First-principles data

YMg2Pt (Cmcm) by r2SCAN meta-GGA => calculated VBM–CBM gap 0.00 eV
Li6V2OF11 (P1) by HSE06 hybrid DFT => calculated VBM–CBM gap 2.84 eV
carbon dioxide (R-3c) by HSE06 hybrid DFT => calculated VBM–CBM gap 8.50 eV
Cs2Ni2US4 (C2/m) by HSE06 hybrid DFT => calculated VBM–CBM gap 0.78 eV
Mg2ScCl6 (P-1) by HSE06 hybrid DFT => calculated VBM–CBM gap 1.59 eV
C17H15NNiO5S (P-1) by HSE06 hybrid DFT => calculated VBM–CBM gap 3.45 eV
Li4MnSiO6 (C2) by r²SCAN+U => calculated VBM–CBM gap 3.15 eV
selenium monosulfide (C2) by HSE06 hybrid DFT => calculated VBM–CBM gap 2.20 eV
Fe2NiRuP2 (Pmc2_1) by HSE06 hybrid DFT => calculated VBM–CBM gap 0.00 eV
BaN4 (P-1) by r2SCAN meta-GGA => calculated VBM–CBM gap 0.00 eV
Ba2NiNpS5 (Cmc21) by HSE06 hybrid DFT => calculated VBM–CBM gap 1.99 eV
Heusler ErCu2In by r2SCAN meta-GGA (remark: 4f levels left out) => calculated VBM–CBM gap 0.00 eV
Cs2MnSnO4 (I-4) by r²SCAN+U => calculated VBM–CBM gap 1.81 eV
Sn4TeSeS2 (P2/m) by HSE06 hybrid DFT => calculated VBM–CBM gap 0.00 eV
Am2CmN3 (P-3m1) by r2SCAN meta-GGA => calculated VBM–CBM gap 0.00 eV
Rb4U3NpO12 (I4/mmm) by HSE06 hybrid DFT => calculated VBM–CBM gap 3.09 eV